Simulation summary

GaSiTa (110) (Fdd2) was studied in r²SCAN, where its surface energy per unit area equals 1.95 J m⁻².
Within r²SCAN, the (121) surface of CaLaCu4 (Imm2) is found to have a surface energy per unit area of 0.91 J m⁻².
Lu2O12Si3Sr3 (100) (Ia-3d) was studied in r2SCAN+rVV10 (remark: may be polar), where its surface energy per unit area equals 1.81 J m⁻².
H2K7La5O10 (135) (C2/m) was studied in r²SCAN, where its surface energy per unit area equals 0.45 J m⁻².
tetragonal O3SrTi (103) (I4/mcm) was studied in r²SCAN, where its surface energy per unit area equals 1.25 J m⁻².
GaGe2Si15Te2 (001) (C2/m) was studied in r2SCAN+D4, where its surface energy per unit area equals 0.12 J m⁻².
Within r2SCAN+rVV10, the (101) surface of TiGe2F8 (P21/c) is found to have a surface energy per unit area of 0.14 J m⁻².
Within r²SCAN, N9Zr8 (0001) (P-3m1) is found to have a surface energy per unit area of 0.40 J m⁻².
Within r2SCAN+rVV10, As8Ir8Se5Te3 (0001) (R3) (remark: may be polar) is found to have a surface energy per unit area of 1.72 J m⁻².
Within r²SCAN, Hf3Sc2Si3 (0001) (P6_3/mcm) is found to have a surface energy per unit area of 1.75 J m⁻².
CoNdSi (001) (P4/nmm) (non-spin-polarized) was studied in r2SCAN+rVV10, where its surface energy per unit area equals 0.65 J m⁻².
Within r²SCAN, the (100) surface of Ca2TaN3 (Cmc21) is found to have a surface energy per unit area of 0.91 J m⁻².
Within r²SCAN, Al3CoTi2 (113) (P-4m2) is found to have a surface energy per unit area of 1.81 J m⁻².
Within r²SCAN, the (10-10) surface of ScZrCoAl3 (P-3m1) is found to have a surface energy per unit area of 1.67 J m⁻².
The (131) surface of AgSc31Se32S16 (C2/m) was studied in r²SCAN, where its surface energy per unit area equals 0.52 J m⁻².
Within r²SCAN, CaCu2O2 (100) (I4_1/amd) is found to have a surface energy per unit area of 0.76 J m⁻².